Calculated properties

LC-ωPBE + transition-state theory with a kT/h prefactor run on Si dangling bond with two C back-bonds and one N back-bond near the nitridated SiO2/4H-SiC(11-20) interface, 0.6 Å into the 4H-SiC from interface 1, total charge 0, reaction: Si• + HF → Si-F + H (remark: one path at one site in one model; not checked against measurements) finished: log10 of the zero-point-corrected forward rate per second (at 125 °C) = 5.1, log10 of the zero-point-corrected forward rate per second (at 400 °C) = 8.5
LC-ωPBE + transition-state theory with a kT/h prefactor run on Si dangling bond back-bonded to three O atoms near the SiO2/Si(001) interface, 3.1 Å into the amorphous SiO2 from interface 1, total charge 0, reaction: Si• + H2 → Si-H + H (remark: one path at one site in one model; the same calculation in HSE06 missed its lab check) finished: log10 of the zero-point-corrected forward rate per second (at 125 °C) = 7.5, log10 of the zero-point-corrected forward rate per second (at 400 °C) = 10.0